DFT results

Formula; Space group; Theory; Remark; Result
Na₆LaSb₃(101̄1) surface; R3̄m; DFT-r2SCAN; perhaps lowered by a distortion; surface energy per unit area 0.49 J m-2
Ca₅Sm₂Rh; R3̄m; r2SCAN+rVV10, harmonic; -; "lowest Γ-point optical phonon frequency (r2SCAN, negative if imaginary) 14 cm⁻¹; maximum Γ-point phonon frequency ω_max (r²SCAN, no non-analytic term correction) 159 cm⁻¹; r2SCAN frequency of the softest cell-doubling mode (imaginary shown as negative) 5 cm⁻¹; phonon ω_min (r2SCAN, negative if imaginary, else 0) 0 cm⁻¹; highest lattice vibrational frequency from the r2SCAN meta-GGA 171 cm⁻¹; ⟨ω_ph⟩ (r2SCAN) 107 cm⁻¹"
RaTcO₃; P6₃/mmc; DFT-HSE06; -; calculated E_gap 3.03 eV
Sr₂LaNbN₄; P4̄2₁c; DFT-r2SCAN; -; formation energy from the elements -1.10 eV per atom